Calculated properties

Formula; Functional; Remark; Percentage of In atoms with coordination number 4 [%]; Percentage of In atoms with coordination number 5 [%]; Percentage of In atoms with coordination number 6 [%]; Percentage of In atoms with coordination number 7 [%]
amorphous In_2Ga_3Zn_1O_x; r²SCAN; a learned potential made the glass; 4; 42; 54; 1